First-principles data

DFT-HSE06 run on Mg3Br4Cl2 [#15] finished: calculated minimum direct energy gap = 5.89 eV
HSEsol run on BaYAgTe3 [#63] finished: calculated minimum direct energy gap = 1.57 eV, theoretical density = 6.34 g cm⁻³, E_hull (compound itself excluded from the hull) = -35 meV/atom
r2SCAN+U run on Rb2FeBr4 [#2] finished: calculated minimum direct energy gap = 2.91 eV
DFT-HSE06 run on ZrTeS [#156] finished: calculated minimum direct energy gap = 0.87 eV